First-principles data

At the r2SCAN on r2SCAN+rVV10 geometries level, an isolated slab with 3 metal-atom layers built from bulk ferroelectric Pca21 HfO$_2$ in the (111) orientation (c as polar axis, F⁻ bound to the positive polar surface and F on O sites of the negative one, areal density 1 per 45 Å² each) (remark: not checked against measurements) shows a surface energy (mean of both faces, relative to the crystal and free HF and H2O at 0 K) of 0.89 J/m2, an energy relative to the bulk monoclinic (P21/c) phase and free HF and H2O at 0 K of 475.7 meV per cation, an energy of the crystal that it was cut from relative to the bulk monoclinic (P21/c) phase of 61.7 meV per cation, an energy change from the bare film (per pair of charges put on the faces, taking up HF and giving off H2O, negative if favorable) of -3.035 eV and a vacuum level at the polarization's positive face minus that at its negative face of 0.55 eV.
At the optB88-vdW//rev-vdW-DF2 level, the (1 0 0) surface plane of rhodium aluminide (#221) (outer planes as cut: Rh/Al/Rh/Al at depths of 0.0/1.5/3.0/4.5 Å) (remark: not checked against measurements) shows a surface energy (at mid-range chemical potentials) of 2.92 J/m2.
At the RPBE on rescaled PBEsol geometries level, the (3 3 1) surface plane of cobalt disilicide (fluorite structure, unreconstructed, vicinal to (111), terraces terminated by a complete Si-Co-Si trilayer, third most stable edge termination in PBEsol at mid-range chemical potentials, lowest-coordinated atom 4-fold Co, Si deficit of 1 per period relative to bulk plus terraces) (remark: not checked against measurements) shows a surface energy (chemical potentials midway between the pure elements' limits) of 1.88 J/m2.
According to HSE06 on r2SCAN+rVV10 geometries, a free-standing (110) film of 7 cation layers cut from tetragonal (P42/nmc) ZrO2 (indexed on a 3.6 × 3.6 × 5.2 Å cell, bare) (remark: not checked against measurements; it may have no barrier to the lower form; only metastable) has a surface energy (mean of both faces) of 1.73 J/m2, an energy relative to the bulk monoclinic (P21/c) phase of 504.1 meV per cation and a magnitude of the difference between its faces' vacuum levels of 0.01 eV.